AlSb (F-43m, no. 216), Zr_Al defect by r2SCAN+rVV10 => d_NN(Zr–Sb) at q = +1 2.81 Å, off-centre displacement of the Zr atom at charge +1 0.18 Å, d_NN(Zr–Sb) at q = 0 2.81 Å, off-centre displacement of the Zr atom at charge 0 0.15 Å, d_NN(Zr–Al) at q = -1 2.87 Å, off-centre displacement of the Zr atom at charge -1 2.41 Å